Calculated properties

When C15 ZrCr$_{2}$ in Fd$\bar{3}$m, no. 227 is calculated with DFT (PBEsol), the density is 7.399 g/cm^3, the nearest-neighbor distance averaged over all atoms is 2.636 Å, the cell length a is 7.051 Å and the average of the 16 shortest interatomic distances from the Zr site is 2.956 Å. When it is measured, a = 7.195 Å (C15). When ZrCr2 (phase not stated) is measured, the density is 6.8 g/cm³.
We ran r2SCAN+D3(BJ) on SnGaAlI$_{6}$ in R3, no. 146 (under uniaxial strain of -0.5% in the [1$\bar{1}$00] direction) (remark: without LO-TO splitting) and found that its highest optical phonon frequency at Γ is 375 cm-1.
When Nb3ZrTi2N6 in P4/mmm is calculated with PET-OMat-S (machine-learned potential) (remark: without LO-TO splitting), the highest optical phonon frequency at Γ is 617 cm-1.
When VTaNb in Imma, no. 74 is calculated with r2SCAN+rVV10, the ΔH$_{f}$ is 0.06 eV atom⁻¹.